Computed values

When the band of the Mo-Cl stretch of Cl bonded to Mo (mixed with the skeletal bend at Mo bonded to Cl and three O; one mode per cell) at the reacting site after the step O-SiMe3* + MoO2Cl2 → O-MoO2Cl* + SiMe3Cl (earlier: SiMe3(NMe2) binds at O-H and loses NMe2 as HNMe2) on OH-terminated α-cristobalite SiO₂(101) with 4.9 single Si-OH groups per nm² (1.6 nm² supercell) is calculated with DFT-PBEsol (remark: such values missed their lab check in r2SCAN+rVV10; the product may have lower forms; less sure, as it couples to atoms that were held), the harmonic vibrational frequency is 428 cm^-1.